Calculated properties

compound & symmetry & case & functional & surface energy γ [J m⁻²] \\
\hline
Co$_{5}$Pd$_{2}$ & No. 12 & (100) surface, 8.4 Å film & r2SCAN & 2.10 \\